Computed values

orthorhombic Tm₂GeO₅ in Pnma; r2SCAN meta-GGA; heat of formation: -3.25 eV per atom
monoclinic IrVO₅ in C2/c, neutral O vacancy, under oxygen-rich conditions; r2SCAN meta-GGA; formation energy: 2.01 eV